Simulation summary

Ba<sub>2</sub>Sn<sub>3</sub>S<sub>8</sub> (C2/m, #12) by r2SCAN+rVV10 → energy above hull (E<sub>hull</sub>) 75 meV atom⁻¹, cohesive energy (E<sub>coh</sub>) 4.14 eV per atom, density 4.14 g/cm3, SOC-corrected formation energy -1.098 eV per atom
BaAgPdF<sub>6</sub> (P1, #1) by r2SCAN meta-GGA → C24 5.4 GPa, C25 5.0 GPa, C26 -1.1 GPa, C34 3.5 GPa, C35 1.2 GPa, C36 0.7 GPa